According to PET-OMat-S (machine-learned potential), Co4CuAgAl2 [Cmmm] (+4.5% biaxial strain in the (001) plane, other dimensions held) has a wavenumber of the lowest-lying optical phonon at the Brillouin zone centre (negative if imaginary) of 11.21 1/cm.